Calculations on interstitial Zn at the P core of the 30° Shockley partial in AlP in F-43m (Burgers vector 1/6⟨112⟩, line along ⟨110⟩, glide plane (111), core structure: glide set, with its core atoms paired along the line, one defect per 15.5 Å of line) with r²SCAN yield a shortest interatomic distance from Zn in the bulk crystal (charge state +2) of 2.39 Å and a Löwdin charge of Zn in the bulk, charge state +2 of 1.43 e.